h-BN, boron vacancy, at the measured lattice, charge -1, spin 1, about D3h symmetry, nucleus: B with 3 N at 1.43 to 1.45 Å, 3.81 Å from the atom with the most spin, mean of 3 alike by r2SCAN on HSE06 geometries -> boron-11 quadrupole coupling constant (QCC) 3.72 MHz, ∫(ρ↑ − ρ↓) dV over the atom's Voronoi cell -0.002 electrons
V_O in a-Ga2O3, N = 180 atoms, sample 6 by DD-PBE0 + transition-state theory with r2SCAN prefactors (remark: a learned potential made the glass; not checked against measurements; corrected for the glass's own relaxation) -> defect diffusivity at 100 °C in charge state +2, as log10(D in cm²/s) -25.7, defect diffusivity at 200 °C in charge state +2, as log10(D in cm²/s) -20.4, defect diffusivity at 300 °C in charge state +2, as log10(D in cm²/s) -17.0, defect diffusivity at 400 °C in charge state +2, as log10(D in cm²/s) -14.7